Computed values

Within RPBE, Zn2TeSe in P-4m2 (+1% biaxial strain in the (100) plane, other dimensions held) is found to have an E_strain of 1.886 meV/atom and a half-trace of the in-plane stress tensor (compression negative) of 1.028 GPa. PbSbAsO6 in P312 (+2.4% biaxial strain in the (0001) plane, other dimensions held) was studied in DFT (PBEsol), where its E_strain equals 16.44 meV/atom and its half-trace of the in-plane stress tensor (compression negative) equals 7.750 GPa. Within MACE-MPA-0 (machine-learned potential), orthorhombic Ba₂Sn in Pnma ([001] axis strained uniaxially by +3%) is found to have an E_strain of 2.765 meV/atom and a uniaxial stress (tension positive) of 0.669 GPa. Within PET-OMAD-S (machine-learned potential), hexagonal La₇Ni₃ in P6₃mc (under +3% shear between [112̄0] and [0001]) is found to have an E_strain of 0.199 meV/atom and a shearing stress of 0.137 GPa. Within DFT-LDA, monoclinic NaHS in P2₁/m (under +5.4% shear between [001] and [010]) is found to have an E_strain of 1.332 meV/atom and a shearing stress of 0.507 GPa. Within PBE+D3(BJ), monoclinic BaCa₃O₄ in C2/m ((010) biaxial strain, ε = -2.25%) is found to have an E_strain of 9.592 meV/atom and a half-trace of the in-plane stress tensor (compression negative) of -4.417 GPa. Within DFT (PBE), a 2D slab of MoSeTe (under an in-plane biaxial strain of +1%) is found to have an E_strain of 2.435 meV/atom and a mean normal membrane stress (tension positive) of 1.109 N/m. trigonal MgBrI in P3m1 ([112̄0] axis strained uniaxially by +0.8%) was studied in DFT-LDA, where its E_strain equals 0.245 meV/atom and its uniaxial stress (tension positive) equals 0.396 GPa. orthorhombic GeSiO₄ in P2₁2₁2 ((100) biaxial strain, ε = -1.2%) was studied in rigid-ion Morse (force field), where its E_strain equals 4.830 meV/atom and its half-trace of the in-plane stress tensor (compression negative) equals -7.432 GPa. hexagonal InGaS₂ in P6̄m2 (uniaxial ε_[0001] = +3%, ε⊥ = 0) was studied in PBE+D3, where its E_strain equals 2.514 meV/atom and its uniaxial stress (tension positive) equals 0.953 GPa. Within CHGNet 0.3.0 (machine-learned potential), tetragonal BaCu₂O₂ in I4₁/amd ((100) biaxial strain, ε = -1.5%) is found to have an E_strain of 3.178 meV/atom and a half-trace of the in-plane stress tensor (compression negative) of -2.020 GPa. Within MACE-MPA-0 (machine-learned potential), monoclinic Ni₃Sn₂Sb₂ in C2/m (uniaxial ε_[001] = +3%, ε⊥ = 0) is found to have an E_strain of 6.272 meV/atom and a uniaxial stress (tension positive) of 3.432 GPa. Within PET-OMat-S (machine-learned potential), orthorhombic FePt₃Ni₂ in Pmmm ((001) biaxial strain, ε = +1.5%) is found to have an E_strain of 6.751 meV/atom and a half-trace of the in-plane stress tensor (compression negative) of 5.255 GPa. hexagonal Ta₂NbN₃ in P6̄ ((101̄0) biaxial strain, ε = -2%) was studied in DFT (PBEsol), where its E_strain equals 19.32 meV/atom and its half-trace of the in-plane stress tensor (compression negative) equals -13.61 GPa. Within SevenNet-l3i5 (machine-learned potential), Hf2Ta2NbC5 in R-3m (-2% biaxial strain in the (0001) plane) is found to have an E_strain of 14.90 meV/atom and a half-trace of the in-plane stress tensor (compression negative) of -10.33 GPa. hexagonal WMo₇N₈ in P6̄m2 ([11̄00] axis strained uniaxially by -2%) was studied in MACE-MPA-0 (machine-learned potential), where its E_strain equals 6.885 meV/atom and its uniaxial stress (tension positive) equals -11.21 GPa.